First-principles data

Formula & Symmetry & Functional & Calculated energy band gap [eV] \\
\hline
ZnTiN2 & P-4m2 & DFT-HSE06 & 2.68 \\
CsBaBi & Pnma & DD-r²SCANH with spin-orbit coupling & 1.52 \\